Within r2SCAN+rVV10, Hf(0001) (P63/mmc)/LaMg2(111) (Fd-3m) is found to have a work of separation of 2.55 J/m², a shortest distance across of 2.85 Å and a contact potential of 1.60 eV.
the interface between Rh(001) and ZnGa2O4(001) (spinel structure) was studied in r2SCAN+rVV10, where its spacing equals 1.82 Å.
Within r2SCAN+rVV10, the interface between Ir(001) and CaWO4(001) (scheelite structure) is found to have a spacing of 1.87 Å.
I4/mcm CuAl2(101) on Pmn21 Cu2CdSiS4(010) was studied in r2SCAN+rVV10 with HSE06 band edges (remark: this method failed a lab check: a barrier's change between two metals on one substrate), where its electron barrier equals 0.76 eV and its hole barrier equals 1.60 eV.